Calculated properties

At the mBEEF level, TaVIr10 [C2/m] shows a volume per atom of 14 Å³ per atom. At the HSE06 level, cubic Sc$_2$RuPd [#225] shows a theoretical electronic band gap of 0.0 eV. At the r2SCAN+D3(BJ) level, monoclinic Li$_2$TeIBr$_5$ [#8] (under uniaxial strain of +1% in the [100] direction) (remark: without LO-TO splitting) shows a top zone-centre optical mode of 271 1/cm. At the r²SCAN level, MgBi2O6 [P42/mnm] (-1% biaxial strain in the (001) plane) (remark: without LO-TO splitting) shows a top zone-centre optical mode of 688 1/cm. At the LDA level, monoclinic ordered Hf$_{0.5}$Ti$_{0.5}$O$_3$ [#6] (remark: doubtful: it includes the strain energy of another functional's geometry) shows a formation enthalpy of -2.7 eV/atom. According to r²SCAN, trigonal Al$_3$PSb$_2$ [#156] (+1.6% [0001] uniaxial strain, lateral dimensions fixed) has an average nearest-neighbour interatomic distance of 2.533 Å, a d$_{min}$(Sb–first shell) of 2.628 Å and a longest center-to-vertex distance in the Sb coordination polyhedron of 2.697 Å. At the r²SCAN level, sphalerite-type cadmium telluride (under uniaxial strain of +1% in the [001] direction) shows a theoretical minimum direct energy gap of 1.134 eV. In experiments on unstrained CdTe (zinc blende, F-43m), the band gap is 1.5 eV. According to r2SCAN0, Mg2CdZn3Se6 [P3m1] (on the lattice of Mg2CdZn3S6) has a theoretical electronic band gap of 3.8 eV. At the r²SCAN level, rhombohedral FrYSe$_2$ [#166] (under uniaxial strain of -1.6% in the [11-20] direction) shows an energy difference ΔE with respect to the unstrained lattice of 1.536 meV atom⁻¹ and a σ (uniaxial, tension positive) of -0.928 GPa. According to HSE06, GaAl3N3As [P3m1] (-0.8% biaxial strain in the (0001) plane) has a lowest optical-branch frequency at the BZ center (negative for an imaginary mode) of 63.94 1/cm. According to PBEsol, tetragonal Nb$_4$Mo [#87] (-1% (001) biaxial strain) has a lowest optical-branch frequency at the BZ center (negative for an imaginary mode) of 166.7 1/cm. At the PBEsol level, orthorhombic Sc$_2$Se$_2$Te [#71] shows a volume per atom of 26 Å³ per atom. According to PBEsol, WMoVC3 [P-6] has a theoretical electronic band gap of 0.0 eV. At the sX-LDA level, tetragonal PNO [#81] shows a theoretical electronic band gap of 5.6 eV. According to r²SCAN, tetragonal K$_5$AuI$_4$ [#139] has a lowest optical-branch frequency at the BZ center (negative for an imaginary mode) of 16.46 1/cm, a ⟨ε$_∞$⟩ of 2.909, a long-wavelength index of refraction (isotropic average) of 1.706 and an optical anisotropy Δn (n$_e$ − n$_o$) of -0.008. According to PBEsol, tetragonal MgScHf$_2$N [#123] has an intrinsic resistivity at 300 K of 22 μΩ-cm. At the r2SCAN0 level, rhombohedral LiLaNCl [#160] shows a theoretical minimum direct energy gap of 4.358 eV. At the PET-OMat-S (machine-learned potential) level, VNi2Si2 [I4/mmm] shows a VRH shear modulus G of 48.22 GPa, a Hill Young's modulus E$_H$ of 132.7 GPa, an elastic stiffness coefficient c$_{11}$ of 206.3 GPa, an elastic stiffness coefficient c$_{12}$ of 181.4 GPa, an elastic stiffness coefficient c$_{13}$ of 130.5 GPa and an elastic stiffness coefficient c$_{33}$ of 320.6 GPa. According to HSE06, monoclinic Ag$_2$TiCrS$_4$ [#10] (using the Na$_2$TiCrS$_4$ cell parameters) (remark: without LO-TO splitting) has a top zone-centre optical mode of 322 1/cm. At the PBEsol level, monoclinic K$_2$ScSbTe$_3$S [#6] (under uniaxial strain of +1.2% in the [001] direction) shows an ε$_s$ of 22. According to HSE06, tetragonal MgYSn$_2$ [#123] has a VRH shear modulus G of 23.58 GPa, a Hill Young's modulus E$_H$ of 62.50 GPa, an elastic stiffness coefficient c$_{11}$ of 75.66 GPa, an elastic stiffness coefficient c$_{12}$ of 52.23 GPa, an elastic stiffness coefficient c$_{13}$ of 42.73 GPa and an elastic stiffness coefficient c$_{33}$ of 114.5 GPa. At the PBEsol on HSE06 bands + SOC level, zinc-blende gallium(III) nitride [#216] (-3% (110) biaxial strain) shows an electron mobility (directional average, 300 K) of 1819 cm²/Vs, an electron mobility (strain-plane average, 300 K) of 1679 cm²/Vs, an electron drift mobility at 300 K, perpendicular to the strain plane of 2098 cm²/Vs, a 300 K hole mobility μ$_p$, avg. over crystal directions of 152.0 cm²/Vs, a μ$_p$ (∥ strained plane, avg., 300 K) of 207.5 cm²/Vs and a component of the hole mobility tensor normal to the strained plane at 300 K of 41.01 cm²/Vs. When unstrained GaN (zincblende, F-43m) is measured, the hole mobility is 350 cm²/(V s) (300 K). When unstrained GaN (β, F-43m) is measured, the electron mobility is 760 cm²/(V s) (300 K, Hall mobility, relatively pure samples). According to r²SCAN, CaV2O6 [C2/m] has a volume per atom of 14 Å³ per atom. According to PBEsol, NbWMoC3 [Cm] has a polycrystalline longitudinal sound velocity of 7.660 km/s, a speed of sound (shear waves, polycrystal) of 4.412 km/s and a Debye temperature from elastic wave velocities of 664.5 K.